interstitial O at the interface between SiO$_2$ and Si$_{0.75}$Ge$_{0.25}$(001) strained to the Si lattice, d = 2.4 Å from interface 1 into a-SiO$_2$, bonding: 2 Si (q = 0), 2 Si (q = -2) by HISS (remark: one site in one model; shallow levels aren't counted; the defect moves or rebonds away from this site; its depth differs with its charge) → charge state with minimum formation energy at the Si$_{0.75}$Ge$_{0.25}$ VBM 0.00 e, q(E$_F$ = E$_{CBM}$), Si$_{0.75}$Ge$_{0.25}$ -2 e